First-principles data

At the r2SCAN level, TiTaN₃ [C2/m, no. 12] shows a ρ of 7.18 g/cc and an energy of cohesion of 6.77 eV per atom. According to r2SCAN+rVV10, SrMo₆Se₅S [Pm, no. 6] has a ρ of 6.33 g/cc, an energy relative to competing phases of 17 meV/atom and an energy of cohesion of 5.02 eV per atom. At the r2SCAN+rVV10 level, KNaBi₄V₂O₁₂ [P1, no. 1] shows a ρ of 6.27 g/cc, an energy relative to competing phases of 35 meV/atom and an energy of cohesion of 4.76 eV per atom. At the r2SCAN level, SrSc₂IrO₆ [Pnma, no. 62] shows a ρ of 6.19 g/cc, an energy relative to competing phases of 116 meV/atom and an energy of cohesion of 6.16 eV per atom. According to r2SCAN+rVV10, BiSb₂Se₅ [C2/m, no. 12] has a ρ of 6.30 g/cc, an energy relative to competing phases of 29 meV/atom and an energy of cohesion of 2.99 eV per atom. At the r2SCAN level, Ir₂PdGe [Immm, no. 71] shows a ρ of 16.01 g/cc, an energy relative to competing phases of 214 meV/atom, an energy of cohesion of 5.62 eV per atom and a density of states at the Fermi level of 0.64 per eV per atom. According to r2SCAN+rVV10, V₂OS₃ [C2/m, no. 12] has a ρ of 3.71 g/cc, an energy relative to competing phases of 64 meV/atom, an energy of cohesion of 5.07 eV per atom and a density of states at the Fermi level of 0.19 per eV per atom. According to r2SCAN+rVV10, Cs₂TlNiICl₅ [I4/mmm, no. 139] has a ρ of 4.57 g/cc and an energy of cohesion of 3.16 eV per atom. At the r2SCAN level, Nb2V10Au3Hg [Fmm2] shows a ρ of 9.99 g/cc, an energy relative to competing phases of 54 meV/atom, an energy of cohesion of 4.45 eV per atom and a density of states at the Fermi level of 0.91 per eV per atom. At the r2SCAN level, Zn₃O [P3, no. 143] shows a ρ of 6.70 g/cc, an energy relative to competing phases of 51 meV/atom, an energy of cohesion of 2.58 eV per atom and a density of states at the Fermi level of 0.14 per eV per atom. At the r2SCAN level, HfTiReAu [P4/nmm, no. 129] shows a ρ of 14.70 g/cc, an energy relative to competing phases of 40 meV/atom, an energy of cohesion of 5.99 eV per atom and a density of states at the Fermi level of 0.80 per eV per atom. According to r2SCAN, LiGaSi₂ [Imm2, no. 44] has a ρ of 3.15 g/cc and an energy of cohesion of 3.57 eV per atom. According to r2SCAN, Mg₃MnNi₃Rh [R-3m, no. 166] has a ρ of 6.22 g/cc, an energy relative to competing phases of 66 meV/atom, an energy of cohesion of 3.70 eV per atom and a density of states at the Fermi level of 0.38 per eV per atom. At the r2SCAN+U level, La5Cr5O14 [C2/c] shows a ρ of 6.69 g/cc and an energy relative to competing phases of 48 meV/atom. At the r2SCAN+rVV10 level, InSbSiSe₅ [P2₁/c, no. 14] shows a ρ of 4.70 g/cc, an energy relative to competing phases of 54 meV/atom and an energy of cohesion of 3.41 eV per atom. At the r2SCAN+rVV10 level, VTeS [C2/m] shows a ρ of 5.35 g/cc, an energy relative to competing phases of 110 meV/atom, an energy of cohesion of 4.28 eV per atom and a density of states at the Fermi level of 0.45 per eV per atom. At the r2SCAN level, Ta2Zn4N [P3] shows a ρ of 10.95 g/cc, an energy relative to competing phases of 73 meV/atom, an energy of cohesion of 4.19 eV per atom and a density of states at the Fermi level of 0.26 per eV per atom. At the vdW-DF-cx level, silicon(IV) sulfide [P4₂/nmc, no. 137] shows a ρ of 2.47 g/cc and an energy relative to competing phases of 44 meV/atom. In the lab, SiS2 (orthorhombic, Ibam) shows a density of 2.02 g/cm³. According to r2SCAN, BaPbLa₂Ni₂Ru₂O₁₂ [R3, no. 146] has a ρ of 7.63 g/cc and an energy of cohesion of 5.51 eV per atom. At the r2SCAN+rVV10 level, Au2MoO4(CO2) [I-4c2] shows a ρ of 6.25 g/cc, an energy relative to competing phases of 196 meV/atom and an energy of cohesion of 4.93 eV per atom. At the r2SCAN+U+rVV10 level, NiW₂O₇ [P-1, no. 2] shows a ρ of 7.96 g/cc and an energy relative to competing phases of 27 meV/atom. At the r2SCAN+U level, Mn₇SiO₁₆ [Cmmm, no. 65] shows a ρ of 5.11 g/cc and an energy relative to competing phases of 29 meV/atom. According to r2SCAN, MnCo₃Ga₂ [Cmmm, no. 65] has a ρ of 8.73 g/cc, an energy relative to competing phases of 14 meV/atom, an energy of cohesion of 4.05 eV per atom and a density of states at the Fermi level of 0.44 per eV per atom. According to PBEsol, B20-type manganese monogermanide has a ρ of 8.26 g/cc, an energy relative to competing phases of -6 meV/atom and a density of states at the Fermi level of 0.68 per eV per atom. At the r2SCAN+rVV10 level, YRuGaSb3 [P4/nmm] shows a ρ of 7.39 g/cc, an energy relative to competing phases of 190 meV/atom, an energy of cohesion of 4.22 eV per atom and a density of states at the Fermi level of 0.28 per eV per atom. According to r2SCAN, PdHf2O5 [P2/m] has a ρ of 8.95 g/cc, an energy relative to competing phases of 142 meV/atom and an energy of cohesion of 6.73 eV per atom. At the r2SCAN level, Zr₂Zn₂Sn [Fdd2, no. 43] shows a ρ of 7.52 g/cc, an energy relative to competing phases of 103 meV/atom, an energy of cohesion of 3.90 eV per atom and a density of states at the Fermi level of 0.73 per eV per atom. According to r2SCAN+U+rVV10, YVI₅ [C2/m, no. 12] has a ρ of 4.98 g/cc and an energy relative to competing phases of 77 meV/atom. According to r2SCAN, RhPd₂ [P4/nmm, no. 129] has a ρ of 12.04 g/cc, an energy relative to competing phases of 30 meV/atom, an energy of cohesion of 4.52 eV per atom and a density of states at the Fermi level of 1.62 per eV per atom. According to r2SCAN+U+rVV10, FeSeF₇ [R3m, no. 160] has a ρ of 2.74 g/cc and an energy relative to competing phases of 39 meV/atom. At the r2SCAN+rVV10 level, AgCuPO₄ [C2/m, no. 12] shows a ρ of 5.27 g/cc and an energy of cohesion of 4.69 eV per atom. At the r2SCAN level, Fe₉S₈ [Fm-3m, no. 225] shows a ρ of 4.38 g/cc, an energy relative to competing phases of 35 meV/atom, an energy of cohesion of 4.33 eV per atom and a density of states at the Fermi level of 0.25 per eV per atom.